DFT results

Task: estimate the DFT (r2SCAN) result for Pd2AgB [R-3m].
Answer: shear modulus G 37.9 GPa, modulus of elasticity 104 GPa, ν 0.37, density 9.79 g cm⁻³, bulk modulus B 129 GPa and AU 1.8

Task: estimate the DFT (r2SCAN) result for AgCaSr2 [Pnma, No. 62].
Answer: bulk modulus 19 GPa

Q: What does DFT (r2SCAN) give for CrNi2Pd [P4/mmm, No. 123]?
A: The enthalpy of formation is 0.02 eV per atom.

Task: estimate the DFT (r2SCAN) result for CuHfNiSc [F-43m, No. 216].
Answer: reflectance at 450 nm 42 %, reflectance at 550 nm 36 %, reflectance at 633 nm 39 % and reflectance at 650 nm 40 %